| compound | symmetry | case | functional | remark | result |
|---|---|---|---|---|---|
| an extra Cu atom in amorphous In2O3 | - | Fermi level at mid-gap | DD-PBE0 on r2SCAN geometries | not checked against measurements; a learned potential made the glass | q of the most stable charge state 2 e |
| Σ9 (552)/(-1-12)[1-10] asymmetric tilt grain boundary in CsCl-type RhAl | - | - | DFT (PBEsol) | not checked against measurements | work of separation 3.12 J/m2 |
| non-crystalline RuO₂ skin on Ru(0001) carrying 3.8 OH groups per nm² (native oxide of ruthenium, modelled) | - | tricarbonyl(trimethylenemethane)ruthenium adsorbed on a full inhibitor layer of bis(dimethylamino)dimethylsilane (bound by SiMe2(NMe2)2 + H* → SiC4H12N* + C2H7N; 1.9 per nm²), less one molecule per cell,, 1.57 nm² slab cell, gas phase at 10 Pa | transition-state theory on rev-vdW-DF2//r2SCAN+rVV10 | not checked against measurements; its electronic state is in doubt; one patch of a glass that a learned potential made; with estimated vibrations | log10 θ_eq of the intact molecule at 250 °C, neglecting reactions -7.9 |
| β-Ta₂H | - | - | rev-vdW-DF2 | - | minimum H-H distance 2.924 angstrom; d_min(H-Ta) 1.934 angstrom; minimum Ta-Ta distance 2.819 angstrom |
| amorphous InGaZnO_x (In/Ga/Zn molar ratio 5/1/3) | - | In atom (bonded to 5 O; 3.94 Å from the defect) at an O vacancy holding one H (charge -1; as H on metal; the missing O was bonded to 3 In and 1 Zn; nearest metals In at 1.7 Å, Zn at 2.1 Å, In at 2.5 Å, In at 2.6 Å and In at 3.4 Å) | LAK on r2SCAN geometries | such values missed their lab check, which had only other elements; a learned potential made the glass; it may ionize in a larger cell; metals trap two of the electrons, and in HSE06 such forms are almost never as stable as charge +1 | ¹¹⁵In quadrupolar coupling constant C_Q -120 MHz |
| Al(C₂H₅)₃* + CuCl* → Al(C₂H₅)₃Cl* + Cu* on θ-CuAl₂(001) (Al termination) | - | - | optB88-vdW//rev-vdW-DF2 | this method puts whole depositions too far uphill; the surface itself rearranges | reaction energy at infinite separation of the adsorbed species -0.02 eV |
| gas-phase reaction Pt(C2H4)(CO)3 → Pt(C2H4)(CO)2 + CO | - | - | r2SCAN-D4//PBE0-D3(BJ) | not checked against measurements | bond dissociation enthalpy at 298 K 31.5 kJ mol⁻¹ |
| HfO₂:Ba (Pca2₁, 3.12% cation-site substitution, 1.56% of O sites vacant for charge balance) | - | Hf₃₁BaO₆₃ SQS (one configuration), (001) film strained biaxially by -2%, collective polarization reversal, o-t-o path | DFT (PBEsol) | not checked against measurements; the tetragonal structure is distorted | transition-state energy for polarization switching, relative to the initial polar state 91.0 meV per formula unit; reaction energy of polarization switching, E_final − E_initial, without dopant rearrangement 54.6 meV per formula unit; spontaneous polarization P_s (half the switched charge along c) 54.0 μC/cm² |
| O-site N dopant in amorphous InGaZnO (In/Ga/Zn = 3/2/1) | - | avg. over sites | HSE06 (relaxed in HSE06) | a learned potential made the glass; not checked against measurements, and a related check on crystals missed | energy change on filling the oxygen vacancy from ½N₂ (charge 0 before and -1 after, Fermi level at the conduction band edge, negative if favourable) 0.16 eV; energy change on filling the oxygen vacancy from ½N₂ (charge +2 before and -1 after, Fermi level at the conduction band edge, negative if favourable) 0.22 eV |
| a free-standing (001) film of 4 cation layers cut from polar orthorhombic (Pca21) Hf0.5Zr0.5O2 | - | polar axis c, Hf and Zr in alternate planes, in-plane lattice relaxed, with areas as cut, bare, faces named by its polarization as cut | PBEsol on r2SCAN+rVV10 geometries | not checked against measurements; the film left that phase as it relaxed, and what it became depends on the search | surface excess energy per unit area relative to the parent crystal, averaged over both sides 0.885 J/m2; energy above the bulk monoclinic (P21/c) polymorph 420.9 meV per cation; E_vac(P+ face) − E_vac(P− face) 0.00 eV |
| InGaZnO₄ in the amorphous state | - | O atom (bonded to 1 In and 2 Ga; 3.11 Å from the defect) (the lower in coupling of 2 such) at an O vacancy holding one H (charge -1; as H on metal; the missing O was bonded to 3 In and 1 Zn; nearest metals Zn at 1.6 Å, In at 1.9 Å, In at 2.4 Å, In at 2.4 Å and Ga at 3.5 Å) | HSE06 on r2SCAN geometries | such values missed their lab check; a learned potential made the glass; metals trap two of the electrons, and in HSE06 such forms are almost never as stable as charge +1 | C_Q (e²qQ/h) of ¹⁷O 5.35 MHz |
| polar o-ZrO₂ co-doped on the cation sublattice with Mg (3.12%) and Nb (6.25%) | - | stress-free, Zr₂₉Nb₂MgO₆₄ SQS supercell, one configuration | r2SCAN+rVV10 | not checked against measurements | direction-averaged optical permittivity 5.11 |
| the asymmetric 46.8° grain boundary (1 -12 8)/(14 -3 2) (Σ19) in CsCl-type NiAl | - | - | r2SCAN meta-GGA | not checked against measurements | GB energy 1.4 J/m2 |
| amorphous In-Ga-Zn oxide (In:Ga:Zn = 4:2:3) | - | O atom (of those within 4 Å) whose 1s level changes most at an O vacancy holding one H (charge +1) | r2SCAN ΔSCF | not checked against measurements; a learned potential made the glass; some sites include a lasting rearrangement of the glass | 1σ spread of the O 1s core-level binding-energy shift over 18 sites 0.36 eV |
| amorphous InGaZnO_x (In/Ga/Zn molar ratio 3/1/2) | - | O atom (neighbours Ga at 1.83 Å (which has 4 O), Ga at 2.02 Å (4 O), Zn at 2.12 Å (4 O), In at 2.14 Å (5 O); 1.69 Å from the defect) at an O vacancy (charge +2; the missing O was bonded to 1 In, 1 Ga and 2 Zn; nearest metals Ga at 1.9 Å, In at 2.4 Å, Zn at 2.4 Å, Zn at 2.9 Å and Zn at 3.0 Å), 1 eV line broadening, absolute energy scale set by the measured peak of ZnO | r2SCAN with half a core hole | not checked against measurements; a learned potential made the glass; includes a lasting rearrangement of the glass | peak absorption cross section at the oxygen K edge (1st peak out of 3) 1.28 Mb; maximum cross-section σ_max of O K-edge absorption peak 2 of 3 1.01 Mb; O K-edge XAS peak height (absolute cross section, 3rd of 3 peaks) 0.45 Mb |
| transition state in the aqueous cleavage of the Ge-Ge bond of GeH2(GeH3)-GeH3 (a cluster model of germanium) by HF with HCl | - | 3 further explicit waters, etchant at 1 mol/L, its parts already together, direct path with no adduct; at this point: Ge-F forms, Ge-Ge breaks and 2 H transfers | B3LYP-D4/C-PCM | - | d(Ge–Ge) for the bond to the leaving group 2.855 angstrom; magnitude of the imaginary vibrational frequency 526 cm⁻¹; length of the forming Ge–F bond 2.032 angstrom; angle θ between the incipient bond and the bond to the leaving group (LG) 168 deg |
| gallium nitride GaN | P6₃mc | Al_Ga at the (0001) I2 stacking fault, charge state 0 | r2SCAN meta-GGA | not checked against measurements | E_seg at the site nearest the fault plane, negative for binding 0.016 eV; segregation energy at the lowest-energy site near the fault (negative = bound) 0.001 eV; change in fault energy per 1% of sites, estimated for a dilute random solid solution 0.5 mJ/m² |
| Br⁻ + MoCl⁺ ion-pair channel of gas-phase MoClBr under electron impact | - | - | ωB97M-V//ωB97X-D3(BJ) | not checked against measurements | thermodynamic threshold (T = 0 K) 8.02 eV |
| reaction H2O* + O* → 2 OH* on Ru(0001) precovered with 9.8 CO per nm² | - | 1.02 nm² surface supercell | rev-vdW-DF2 | not checked against measurements | reaction energy at infinite separation of the adsorbed species 0.13 eV |
| polar o-HfO₂ with 6.25% of the cations replaced by Sn | - | (001) film, in-plane biaxial strain -2%, a single quasi-random Hf₃₀Sn₂O₆₄ configuration | r2SCAN meta-GGA | not checked against measurements | calculated band-gap energy (counting any defect levels) 4.59 eV |
| amorphous Ga-Zn-O with Ga:Zn = 1:1 | - | Ga atom (neighbours O at 1.83, 1.88 and 1.90 Å; H at 1.56 Å; nearest metal Zn at 2.95 Å; 1.56 Å from the defect) at an O vacancy holding two H (charge +2; as one H on metal and a hydroxyl; the missing O was bonded to 2 Ga and 2 Zn; nearest metals Ga at 1.8 Å, Zn at 2.6 Å, Zn at 2.9 Å, Ga at 3.0 Å and Zn at 3.1 Å) | r2SCAN meta-GGA | not checked against measurements; a learned potential made the glass; without the cell's charged background, about 0.2 eV higher per unit of positive charge; with the core hole its sign may differ | Ga 1s XPS binding energy shift (initial-state approximation) referenced to the mean of all Ga sites in the defect-free film 0.08 eV; defect-induced initial-state shift in the Ga 1s binding energy of the same atom 0.04 eV |
| clean α-Al₂O₃(0001) surface | - | Cl atom (bonded to B, and to Al of the surface; one of 2 alike) of intact adsorbed BCl3, at a coverage of 0.73/nm² | r2SCAN+rVV10 | at best metastable, as a reacted form is lower; a bond of the surface opens | d(Cl–B) 1.92 angstrom; Cl–Al bond length to the surface 2.43 angstrom; z − z(top heavy atom of the adsorbate-free surface) 2.4 angstrom |
| rutile TiO2 with 2 Al for Ti and 1 O vacancy in 16 formula units | - | lowest arrangement found, (100) film at +2% biaxial strain, space group P1, the ideal rutile cell's axes | DFT (PBEsol) | not checked against measurements; the rutile cell can't hold a distortion that may lower it; undoped rutile TiO2 comes out much too soft; includes local shifts around the defects | mean polar off-centring of titanium along the a axis 0.038 angstrom; average polar displacement of Ti along b 0.043 angstrom; mean Ti polar displacement ⟨u_c⟩ 0.077 angstrom |
| O vacancy near the interface of Hf₀.₅Zr₀.₅O₂ on SiO₂ on Si(001) | - | 0.8 Å into the amorphous SiO2 from interface 3, the second interface of SiO2 with Hf0.5Zr0.5O2, at a site bonded to 1 Hf + 1 Si + 1 Zr, Fermi level at the VBM of Si, against O2 molecules | HSE06 hybrid DFT | one site in one model; not checked against measurements | formation energy for a defect charge of +1 5.91 eV |
| Si(001)–SiO₂ interface subjected to a biaxial compression of 1.5% | - | Si atom (bonded to 4 Si at 2.33 to 2.34 Å; 2.6 Å from the defect's centre; 8.9 Å into the Si from the interface) at interstitial H (charge -1; 9.0 Å into the Si from the interface) in a stack | HSE06 hybrid DFT | one small model of the interface | ground-state IAO charge of Si -0.02 e |
| amorphous InGaZnO_x (In/Ga/Zn molar ratio 3/1/1) | - | Zn atom (neighbours O at 1.98, 1.98 and 2.00 Å; H at 1.82 Å; nearest metal In at 3.11 Å; 1.82 Å from the defect) at an O vacancy holding two H (charge +1; as two H on metals; the missing O was bonded to 1 In and 3 Zn; nearest metals Zn at 2.0 Å, Zn at 2.1 Å, In at 2.2 Å, Zn at 2.8 Å and Zn at 3.3 Å) | LAK on r2SCAN geometries | a learned potential made the glass; the structure isn't a minimum in HSE06; this form is never the stable one in HSE06 | s-orbital spin population in the atom's PAW sphere -0.004 electrons; p-electron spin moment of the atom within its PAW sphere 0.014 electrons; atomic d spin population ρ_d within the PAW radius 0.033 electrons |
| OH- and NH-terminated β-Si₃N₄(0001) (6.0 OH/nm², 6.0 NH/nm²) | - | reaction O-H* + MoO2(acac)2 → O-MoO(OH)(acac)2* (MoO2(acac)2 = bis(acetylacetonato)dioxomolybdenum), 1.50 nm² slab cell, gas phase at 10 Pa | transition-state theory on r2SCAN+rVV10 | this method missed its lab check on sticking probabilities; a higher saddle may lie on the way; an unconfirmed saddle; from a constrained structure, not a true saddle; the product can fall back, so it assumes a further step that takes 1 s; the slab has a lower form; with estimated vibrations | log10(net TOF / s⁻¹) at 150 °C, without competing reactions -7.8; log10(net TOF / s⁻¹) at 250 °C, without competing reactions -9.1; log10(net TOF / s⁻¹) at 350 °C, without competing reactions -10.3; log10(net TOF / s⁻¹) at 450 °C, without competing reactions -11.1 |
| gas-phase dissociative ionization e⁻ + Ni(CO)2(py) → Ni(CO)(py) + CO⁺ + 2 e⁻ | - | py: pyridine | PBE0-D3(BJ)//ωB97X-D3(BJ) | not checked against measurements | thermodynamic threshold (T = 0 K) 15.23 eV |
| Al-site Cu at the commensurate RuAl(110)/TiN(111) heterointerface, Ti-terminated on the TiN side | - | 1.64 nm² of interface per solute atom, surface cell ratio 13:21, relative rotation 11.3°, residual TiN strain 1.7% / -1.2% | r2SCAN meta-GGA | not checked against measurements; an idealized interface, with no sites tried inside the TiN | minimum segregation energy over all sites, relative to a substitutional site in bulk RuAl (negative if bound) -0.45 eV |
| gas-phase oxygen transfer Ir(acac)(CO) + N2O → IrO(acac)(CO) + N2 | - | acac: acetylacetonate | PBE0-D3(BJ)//ωB97X-D3(BJ) | the same calculation in ωB97M-V missed its lab check on activation energies; strong spin-orbit coupling is left out | 298 K activation enthalpy for the singlet channel measured from the separated-reactant asymptote 19.3 kJ mol⁻¹ |
| wurtzite Al0.83Sc0.17N with compensating vacancies on 4.17% of the cation sites and compensating vacancies on 4.17% of the N sites | - | stress-free, one quasi-random Al38Sc8N46 cell | r2SCAN+rVV10 | - | Q_Bader(Al), mean 2.49 e; Q_Bader(Sc), mean 1.88 e; Q_Bader(N), mean -2.38 e |
| Pt substituting for one Mo atom at a depth of 2.4 Å in Si-terminated Mo₃Si(110) | - | - | rev-vdW-DF2 | - | signed vertical distance of Pt above the clean slab's top atoms -2.39 angstrom; Δr(Pt) relative to the lattice site 0.08 angstrom; shortest Pt–Si distance 2.46 angstrom; shortest Pt–Mo distance 2.60 angstrom; net charge on platinum (Bader partitioning) -1.17 e; maximum atomic displacement d_max in the host 0.26 angstrom |